Simulation summary

r2SCAN meta-GGA run on tetragonal CoPtNi₂Al₄ intermetallic (space group P4mm), (110) facet, 10.2 Å thin film finished: surface energy γ = 1.70 J m-2
SevenNet-0 (machine-learned potential) run on hexagonal MgGdAg intermetallic (space group P6̄2m), (101̄0) facet, 13.2 Å thin film (remark: not the ground state) finished: surface energy γ = 0.71 J m-2